ordered Cd0.5Hg0.5S(11-20) slab (P3m1, No. 156), t_film = 8.3 Å | rev-vdW-DF2 | E_vac − E_CBM: 4.85 eV
zinc blende indium mononitride(110) slab, t_film = 10.6 Å | hybrid DFT (HSE06) | E_vac − E_CBM: 4.73 eV [measured: InN (P63mc): electron affinity 5.8 eV (approximate)]
ordered GeS0.4Te0.6(010) slab (Cm, No. 8), t_film = 4.0 Å | HSE06@PBE | E_vac − E_CBM: 3.31 eV
ordered AlAs0.5Sb0.5(11-20) slab (P3m1, No. 156), t_film = 6.3 Å | DFT-PBEsol | E_vac − E_CBM: 4.59 eV
ordered In0.8Al0.2Sb(010) slab (Cm, No. 8), t_film = 6.9 Å | DFT-PBEsol | E_vac − E_CBM: 4.57 eV
ordered Hg0.8Cd0.2Se0.2Te0.8(11-20) slab (R3m, No. 160), t_film = 9.1 Å | r²SCAN+rVV10 | E_vac − E_CBM: 4.25 eV
vacancy-ordered double perovskite caesium hexachloroplumbate(IV), (111)-oriented surface, t_film = 12.5 Å | DFT-PBE | E_vac − E_CBM: 5.44 eV
GeTiO3 (R-3, No. 148), two-dimensional structure, 2L | DFT (LDA) | E_vac − E_CBM: 4.07 eV
A-type lanthanum sesquioxide(0001) slab, t_film = 6.0 Å | HSE06@PBE | E_vac − E_CBM: 1.26 eV [measured: La2O3 (P-3m1): electron affinity 1.9 eV]
ferroelectric lithium metatantalate(11-20) slab, t_film = 10.3 Å | rVV10 | E_vac − E_CBM: 3.44 eV
chalcopyrite cadmium germanium diarsenide(110) slab, t_film = 4.2 Å | DFT (r2SCAN) | E_vac − E_CBM: 4.40 eV
beta-trigermanium tetranitride(0001) slab, t_film = 4.6 Å | DFT (LDA) | E_vac − E_CBM: 6.02 eV